First-principles data

| Crystal | Case | Functional | Remark | Result |
|---|---|---|---|---|
| free-standing Hf$_{0.5}$Zr$_{0.5}$O$_2$ slab (parent phase: polar orthorhombic Pca21, orientation: (111), cation layers: 5) | polar axis c, Hf and Zr in alternate planes, at +3% biaxial strain, with 1 × (OH⁻ added on the positive face and H⁺ added on the negative face) per 48 Å² cell | r²SCAN+rVV10 | not checked against measurements | mean cation q$_{Bader}$ (cation layer 1 from the +P face) 2.64 e; mean cation q$_{Bader}$ (cation layer 2 from the +P face) 2.67 e; mean cation q$_{Bader}$ (cation layer 3 from the +P face) 2.68 e; mean cation q$_{Bader}$ (cation layer 4 from the +P face) 2.68 e; mean cation q$_{Bader}$ (cation layer 5 from the +P face) 2.65 e |
| a free-standing (101) film of 5 cation layers cut from tetragonal (P42/nmc) HfO2 | indexed on a 3.6 × 3.6 × 5.2 Å cell, with 1 × (O replaced by 2 Cl) on each face per 45 Å² cell | r²SCAN+rVV10 | not checked against measurements | average cation Bader charge in cation layer 1 from the surface (averaged over both surfaces) 2.63 e; average cation Bader charge in cation layer 2 from the surface (averaged over both surfaces) 2.67 e; average cation Bader charge in cation layer 3 from the surface (averaged over both surfaces) 2.68 e |
| free-standing ZrO$_2$ slab (parent phase: polar orthorhombic Pca21, orientation: (111), cation layers: 3) | c is the polar axis, no adsorbates, in-plane lattice allowed to relax, areas and surface polarity labels refer to the as-cut slab | r²SCAN+rVV10 | not checked against measurements; the film left that phase as it relaxed, and what it became depends on the search | mean cation q$_{Bader}$ (cation layer 1 from the +P face) 2.67 e; mean cation q$_{Bader}$ (cation layer 2 from the +P face) 2.68 e; mean cation q$_{Bader}$ (cation layer 3 from the +P face) 2.67 e |